Simulation summary

| Compound | Symmetry | experiment | Theory | Remark | Bulk modulus B [GPa] |
|---|---|---|---|---|---|
| RhNi3 | I4/mmm | - | DFT-PBEsol | - | 237 |
| silicon dioxide | Ama2, orthorhombic | SiO2 (amorphous): bulk modulus 36 GPa (adiabatic) | DFT-PBEsol | - | 23 |
| Li2PbGeTe2SSe | Cm | - | MACE-MPA-0 (machine-learned potential) | - | 17 |
| La6SbAs2Te3 | C2/m, monoclinic | - | DFT-PBEsol | - | 65 |
| Cu5Co | P4/mmm, tetragonal | - | MACE-MPA-0 (machine-learned potential) | - | 138 |
| ZnTiZr | P4/mmm, tetragonal | - | hybrid DFT (HSE06) | - | 111 |
| B6N2P2SbAs | P1, triclinic | - | PET-MAD-S 1.6 (machine-learned potential) | - | 156 |
| Ag2KSb | Fm-3m, cubic | - | DFT-PBEsol | - | 49 |
| Ta3W2Ru | Cmm2 | - | DFT-PBEsol | - | 262 |
| YLa5O9 | P31m, trigonal | - | DFT-PBEsol | - | 127 |
| In3AgLa2 | P3m1, trigonal | - | DFT-PBEsol | - | 61 |
| Cu4RuTi | F-43m, cubic | - | PET-MAD-S 1.6 (machine-learned potential) | - | 171 |
| AlMnH6 | R-3, rhombohedral | - | DFT (r2SCAN) | doubtful: it relaxed to a cell whose proportions differ from the given one's by over 8% | 21 |
| NbVSiGe | Pmm2, orthorhombic | - | DFT-PBEsol | - | 172 |
| Pd2PtZr | P4/mmm, tetragonal | - | MACE-MPA-0 (machine-learned potential) | - | 208 |
| In2Ni3Ca | P6/mmm, hexagonal | - | PET-OMat-S (machine-learned potential) | - | 89 |
| InZn2CoMg2 | C2/m, monoclinic | - | DFT-PBEsol | - | 86 |
| Bi2Ca2Sr2S | I4/mmm, tetragonal | - | AM05 | - | 36 |
| Ta6C5 | C2/m, monoclinic | - | DFT-PBEsol | - | 289 |
| Pt2RhCu3 | P4/mmm | - | MACE-MPA-0 (machine-learned potential) | - | 169 |
| Al3Ga2InP6 | P3m1, trigonal | - | PET-OMat-S (machine-learned potential) | - | 74 |
| Ti3CO8 | P1, triclinic | - | SevenNet-0 (machine-learned potential) | doubtful: the cell is unstable against strain in DFT | 29 |
| Ni2ReTi3 | P4/mmm, tetragonal | - | hybrid DFT (HSE06) | - | 195 |
| CaKClBr2 | Cmcm, orthorhombic | - | PET-OMat-S (machine-learned potential) | - | 18 |
| YPd4CuGa2 | P4/mmm | - | PET-OMAD-S (machine-learned potential) | - | 136 |
| PdAgNiSn2 | P3m1 | - | DFT-PBEsol | - | 119 |
| KNaLiAsS4 | I-4 | - | DFT (LDA) | - | 31 |
| Bi2Ti4Sb5As | Amm2, orthorhombic | - | PET-MAD-S 1.6 (machine-learned potential) | - | 83 |
| Ni2SrSi2N | I4/mmm, tetragonal | - | MACE-MPA-0 (machine-learned potential) | - | 89 |
| Al5InAsSb5 | P3m1, trigonal | - | DFT-PBEsol | - | 54 |
| Ru6ZrHf2Sc3 | Immm, orthorhombic | - | PET-OMat-S (machine-learned potential) | - | 168 |
| Ru3Ti3BP2 | P-62m, hexagonal | - | PET-OMat-S (machine-learned potential) | - | 205 |